Calculated properties

We ran HSE06 on a vanadium dopant on a magnesium site in ZnMg3Te4 (P-43m) and found that its transition level above valence band (+1/0) is 0.96 eV, its transition level below conduction band (+1/0) is 1.87 eV, its transition level above valence band (0/-1) is 2.81 eV and its transition level below conduction band (0/-1) is 0.01 eV.